First-principles data

ScRuIrIn (space group Pmmm, no. 47); r²SCAN; field gradient Vzz (Sc) 0.43 ×10²¹ V/m²; field gradient's asymmetry (Sc) 0.44; quadrupole coupling size (Sc) 2.27 MHz; highest NQR line (Sc) 0.477 MHz; field gradient Vzz (Ru) 3.68 ×10²¹ V/m²; field gradient's asymmetry (Ru) 0.48
C<sub>15</sub>H<sub>16</sub>N<sub>4</sub>O (space group P-1, no. 2); r²SCAN+rVV10; field gradient Vzz (O) -12.9 ×10²¹ V/m²; field gradient's asymmetry (O) 0.71; quadrupole coupling size (O) 7.97 MHz; highest NQR line (O) 2.21 MHz
CdGa2Br2Cl6 (space group P-3); r²SCAN+rVV10; field gradient Vzz (Cd) -0.169 ×10²¹ V/m²; field gradient's asymmetry (Cd) 0.00; field gradient Vzz (Ga) -5.64 ×10²¹ V/m²; field gradient's asymmetry (Ga) 0.00; quadrupole coupling size (Ga) 23.3 MHz; highest NQR line (Ga) 11.7 MHz
Tb<sub>4</sub>HfAl<sub>15</sub> (space group R-3m, no. 166); r²SCAN; field gradient Vzz (Hf) 5.86 ×10²¹ V/m²; field gradient's asymmetry (Hf) 0.00; quadrupole coupling size (Hf) 478 MHz; highest NQR line (Hf) 102 MHz
Sc<sub>4</sub>Ni<sub>2</sub>RhZn (space group R-3m, no. 166); r²SCAN; field gradient Vzz (Ni) -0.29 ×10²¹ V/m²; field gradient's asymmetry (Ni) 0.00; quadrupole coupling size (Ni) 1.12 MHz; highest NQR line (Ni) 0.559 MHz; field gradient Vzz (Rh) 0.31 ×10²¹ V/m²; field gradient's asymmetry (Rh) 0.00
NaLiMoF6 (space group C2/c); r²SCAN+U; field gradient Vzz (Na) -0.59 ×10²¹ V/m²; field gradient's asymmetry (Na) 0.23; quadrupole coupling size (Na) 1.47 MHz; highest NQR line (Na) 0.744 MHz; field gradient Vzz (Li) 0.07 ×10²¹ V/m²; field gradient's asymmetry (Li) 0.83
Rb<sub>2</sub>AgMnS<sub>4</sub> (space group Fddd, no. 70); r²SCAN+rVV10; field gradient Vzz (Mn) 0.93 ×10²¹ V/m²; field gradient's asymmetry (Mn) 0.12; quadrupole coupling size (Mn) 7.45 MHz; highest NQR line (Mn) 2.23 MHz; field gradient Vzz (S) -7.87 ×10²¹ V/m²; field gradient's asymmetry (S) 0.84
SrIrGa (space group C2/m, no. 12); r²SCAN; field gradient Vzz (Sr) 5.18 ×10²¹ V/m²; field gradient's asymmetry (Sr) 0.82; quadrupole coupling size (Sr) 38.2 MHz; highest NQR line (Sr) 6.01 MHz; field gradient Vzz (Ga) 5.97 ×10²¹ V/m²; field gradient's asymmetry (Ga) 0.68